First-principles data

[r2SCAN] LaBr2I (Cmcm, #63): orientationally averaged effective hole mass (harmonic average) = 0.899 m_0, G_Hill = 9.83 GPa, aggregate Young's modulus Y (VRH) = 24.41 GPa, Hill-averaged Poisson ratio = 0.242, isotropic aggregate VP = 2.391 km s⁻¹, shear sound speed (polycrystalline) = 1.395 km s⁻¹
[PBEsol+SOC] vacancy-ordered double perovskite Cs2TeBr6: orientationally averaged effective hole mass (harmonic average) = 1.945 m_0
[rev-vdW-DF2] Ba3SrZn2P2Sb2 (Pm, #6): orientationally averaged effective hole mass (harmonic average) = 0.175 m_0
[AM05] LiTiIrSn (F-43m, #216): orientationally averaged effective hole mass (harmonic average) = 0.807 m_0, G_Hill = 75.52 GPa, aggregate Young's modulus Y (VRH) = 195.5 GPa, c11 = 221.9 GPa, c12 = 126.5 GPa
[WC] KCdClBr2 (P2_1/m, #11) (remark: doubtful): orientationally averaged effective hole mass (harmonic average) = 3.402 m_0
[PBEsol] Be2Al2Si2P3N3 (P1, #1) (remark: doubtful): orientationally averaged effective hole mass (harmonic average) = 0.645 m_0
[LDA] AgInCl3Br (P1, #1) (remark: doubtful): orientationally averaged effective hole mass (harmonic average) = 1.075 m_0
[PBEsol] NaSnAlF6 (P1, #1): orientationally averaged effective hole mass (harmonic average) = 2.250 m_0, G_Hill = 11.92 GPa, aggregate Young's modulus Y (VRH) = 30.10 GPa, Hill-averaged Poisson ratio = 0.262, isotropic aggregate VP = 3.196 km s⁻¹